Simulation summary

At the HSE06-D3(BJ)//r²SCAN+rVV10 level, trimethylaluminium adsorbed on a full inhibitor layer of (dimethylamino)trimethylsilane (bound by SiMe3(NMe2) + H* → SiC3H9* + C2H7N; 2.8 per nm²) on a-SiO2 with an OH site density of 4.1 sites/nm² (1.45 nm² cell) (remark: not checked against measurements; one patch of a glass that a learned potential made; the slab has a lower form) shows a molecular adsorption energy (negative if bound) of -0.61 eV.